Calculated properties

(0001)-oriented wurtzite Al0.67Sc0.33N between shorted (111)-oriented platinum electrodes, 8 cation planes thick, ordered alloy with zigzag chains of the rarer cation, fcc Pt strained to fit the film, abrupt single-domain model, with Ti in place of the metal of the electrode's first plane at its top interface, at the bottom electrode by PBEsol on r2SCAN+rVV10 geometries (remark: the same calculation in r2SCAN+rVV10 missed its lab check; an electrode reconstructed; includes any change in the interface's bonding) → electron barrier change ΔΦn upon polarization switching (away from the electrode minus toward it) -0.55 eV
hexagonal wurtzite AlN(0001) slab between the Ti-terminated (111) surfaces of two TiN electrodes shorted together, 8 cation planes thick, rock-salt TiN strained to fit the film, abrupt single-domain model, with 1 N added for each outermost cation at its top interface, at the bottom electrode by PBEsol on r2SCAN+rVV10 geometries (remark: the same calculation in r2SCAN+rVV10 missed its lab check; an electrode reconstructed; includes any change in the interface's bonding) → electron barrier change ΔΦn upon polarization switching (away from the electrode minus toward it) -0.36 eV
(0001)-oriented wurtzite Al0.67Sc0.33N between shorted (110)-oriented molybdenum electrodes, 8 cation planes thick, ordered alloy with zigzag chains of the rarer cation, bcc Mo strained to fit the film, single domain, with Ga in place of all the outermost cations at its top interface, at the top electrode by LDA on r2SCAN+rVV10 geometries (remark: the same calculation in r2SCAN+rVV10 missed its lab check; an interface reacted; includes any change in the interface's bonding) → electron barrier change ΔΦn upon polarization switching (away from the electrode minus toward it) -1.25 eV
a shorted capacitor of polar (Pca21) Hf0.5Zr0.5O2 (001) between Ti-ended TiN(111) electrodes, 8 cation planes thick, ordered alloy, rock-salt TiN strained to fit the film, single domain, polarization counted from cubic fluorite, with Sn in place of all the outermost cations at its top interface, at the bottom electrode by PBEsol on r2SCAN+rVV10 geometries (remark: the same calculation in r2SCAN+rVV10 missed its lab check; an interface reacted; includes any change in the interface's bonding) → electron barrier change ΔΦn upon polarization switching (away from the electrode minus toward it) 0.32 eV